| compound | symmetry | case | functional | remark | ΔE_sub [eV] |
|---|---|---|---|---|---|
| Hf2Pt3Se5Te5 | Cm | chlorine on the selenium site (site 1 of 5), 1 of 10 replaced | DFT-r2SCAN | doubtful: it includes the strain energy of another functional's geometry | 0.1 |
| In3GaTeSe3 | Cm | bismuth on the tellurium site (next to 3 In), 1 of 6 replaced | rVV10 | - | 1.2 |
| ZnIn3AsSe4 | P1 | hafnium on the indium site (site 2 of 3), 1 of 12 replaced | SevenNet-0 (machine-learned potential) | - | -1.0 |
| delta′-niobium(III) nitride | - | hydrogen on the nitrogen site, 1 of 18 replaced | DFT-PBEsol | - | 2.9 |
| LiZrPdAl | F-43m | yttrium on the zirconium site, 1 of 8 replaced | DFT-HSE06 | doubtful: it includes the strain energy of another functional's geometry | 0.5 |
| Zr2WTi2C5 | R3m | phosphorus on the carbon site (next to 3 Ti and 3 W), 1 of 20 replaced | DFT-r2SCAN | - | 0.1 |
| BaO6Cl2 | Fdd2 | S substituting for O (site 2 of 3), 1 in 24 | r²SCAN+D3(BJ) | doubtful: the cell isn't fully relaxed | 2.3 |
| CsNiF3 | R3m | Mn substituting for Ni (site 1 of 2), 1 in 6 | DFT-HSE06 | - | -1.0 |
| Ag7Al | P4/mmm | zinc on the aluminum site, 1 of 4 replaced | DFT-HSE06 | - | 0.0 |
| titanium trisulphide | P21/m | bismuth on the sulfur site (site 2 of 3), 1 of 24 replaced | HSE06+D3(BJ) | doubtful: it includes the strain energy of another functional's geometry | 2.0 |
| V2MoB4 | Immm | gallium on the boron site (9-fold site), 1 of 20 replaced | SG4 | doubtful: it includes the strain energy of another functional's geometry | 3.3 |
| Cu2CdGeTe4 | I-42m | zinc on the copper site, 1 of 8 replaced | MACE-MPA-0 (machine-learned potential) | - | -0.5 |
| zinc blende ZnSe | F-43m | tellurium on the selenium site, 1 of 16 replaced | r²SCAN+SOC | - | 0.7 |
| MgVI4 | R-3m | scandium on the magnesium site, 1 of 4 replaced | MACE-MPA-0+D3(BJ) (machine-learned potential) | - | -0.2 |
| c-boron monoarsenide | - | platinum on the boron site, 1 of 27 replaced | mBEEF | doubtful: it includes the strain energy of another functional's geometry | 2.4 |
| Ca2SnO4 | Pbam | Y substituting for Ca, 1 in 8 | MS0 | doubtful: it includes the strain energy of another functional's geometry | -0.1 |
| L12 Ni3In | - | ruthenium on the indium site, 1 of 8 replaced | PET-OMat-S (machine-learned potential) | - | 0.5 |
| β-molybdenum digermanide | I4/mmm | iron on the germanium site, 1 of 18 replaced | DFT-PBEsol | - | 1.5 |
| Cs2IrClBr5 | I4mm | Sb substituting for Ir, 1 in 4 | DFT (LDA) | doubtful: it includes the strain energy of another functional's geometry | -1.3 |
| InAl7P4As4 | Pm | silicon on the phosphorus site (site 2 of 4), 1 of 16 replaced | DFT-PBEsol | - | 2.4 |
| ZnGa4Al5 | P-1 | Sn substituting for Ga (site 2 of 2), 1 in 20 | DFT (LDA) | doubtful: it includes the strain energy of another functional's geometry | 0.6 |
| Ca3Ag2Ge4 | C2/m | Sb substituting for Ge (3-fold site), 1 in 12 | DFT-r2SCAN | - | -0.3 |
| Hf5N4 | R-3m | oxygen on the nitrogen site (site 2 of 2), 1 of 16 replaced | r²SCAN+rVV10 | - | -0.9 |
| TiTaMoRh | F-43m | Cr substituting for Mo, 1 in 8 | DFT-PBEsol | - | 0.5 |